First-principles data

Ba₂Sb [I4/mmm] by PET-OMAD-S (machine-learned potential) → V/N 41.2 Å³/atom
TiTaAgCu₂ [I4mm] by rev-vdW-DF2 → V/N 15.1 Å³/atom